Computed values

Ba2 Mg3 Zn4 in Cmce, no. 64; r²SCAN; width of the photon-energy range with hyperbolic dispersion 0.00 eV; average interband dielectric loss factor ε″ over the 800–2500 nm band 53
Ir1 Ta4 W3 in Pmmm, no. 47; r²SCAN; formation energy per atom -0.3 eV per atom
Br6 Sc1 Sr1 Tl1 in P-31c, no. 163; r2SCAN+rVV10; m_e* (DOS) 4.6 mₑ; effective conduction band density of states (300 K) 2.4e+20 cm^-3; gap to the next-higher conduction band 0.02 eV; hole mass 0.74 mₑ; density-of-states mass m_d* for holes 0.71 mₑ; N_V (300 K) 1.5e+19 cm^-3
Y3Zn in Immm; r²SCAN; N(E_F) 0.96 per eV per atom